DFT results

Crystal	System	Method	Remark	Result
freestanding (100)-oriented film of θ-phase Al2O3 (C2/m, 2 cation layers thick)	indices defined for lattice constants 11.8, 2.9, 5.6 Å, nothing adsorbed	HSE06 on r²SCAN+rVV10 geometries	not checked against measurements; the k-mesh can miss a band edge	mean electron affinity χ of the two faces, referenced to the bulk conduction band minimum 1.29 eV
free-standing Hf0.5Zr0.5O2 slab (parent phase: polar orthorhombic Pca21, orientation: (110), cation layers: 8)	P ∥ c, alternating Hf/Zr planes, ε_biaxial = +1.5%, clean	one-shot HSE06 on r²SCAN+rVV10 orbitals and geometries	not checked against measurements; the k-mesh can miss a band edge	mean electron affinity χ of the two faces, referenced to the bulk conduction band minimum 1.13 eV
m-HfO2 (111) slab in vacuum (P21/c, 5 cation layers)	each face with 4 extra O in peroxide form per 49 Å² surface cell	one-shot HSE06 on r²SCAN+rVV10 orbitals and geometries	not checked against measurements; the k-mesh can miss a band edge	mean electron affinity χ of the two faces, referenced to the bulk conduction band minimum 3.45 eV
(10-10)-cut slab of B4 (wurtzite, P63mc) AlN with 6 cationic layers and vacuum on both sides	-2% equibiaxial strain, adsorbate-free	one-shot HSE06 on r²SCAN+rVV10 orbitals and geometries	not checked against measurements; the k-mesh can miss a band edge	mean electron affinity χ of the two faces, referenced to the bulk conduction band minimum 0.98 eV
T-phase (P42/nmc) ZrO2 (001) film with 6 layers of metal ions and vacuum on both sides	planes indexed in a 3.6 Å × 3.6 Å × 5.2 Å cell, peroxide-type O adatom coverage of 1 per 26 Å² cell on each face	r²SCAN+rVV10	not checked against measurements; the k-mesh can miss a band edge	mean electron affinity χ of the two faces, referenced to the bulk conduction band minimum 3.62 eV
unsupported 6-cation-layer slab model of the rutile (P42/mnm) TiO2 (101) surface	(2×1) cell, 2 HCl(ads)/50 Å² on each side	one-shot HSE06 on r²SCAN+rVV10 orbitals and geometries	not checked against measurements; sensitive to the arrangement of H; one-shot gaps come out too wide in this compound; the k-mesh can miss a band edge	E_ea averaged over the two sides 4.75 eV; calculated energy band gap (counting any surface states) 4.06 eV
substrate-free cubic CeO2 film (Fm-3m fluorite phase, (110) orientation, 8 cation layers)	clean surface	HSE06 on r²SCAN+rVV10 geometries	not checked against measurements; the k-mesh can miss a band edge	mean electron affinity χ of the two faces, referenced to the bulk conduction band minimum 2.62 eV
unsupported 6-cation-layer slab model of the rutile (P42/mnm) SnO2 (100) surface	(2×1) cell, 2 NH3(ads)/30 Å² on each side	one-shot HSE06 on r²SCAN+rVV10 orbitals and geometries	not checked against measurements; sensitive to the arrangement of H; a one-shot gap may be too wide; the k-mesh can miss a band edge	mean electron affinity χ of the two faces, referenced to the bulk conduction band minimum 2.86 eV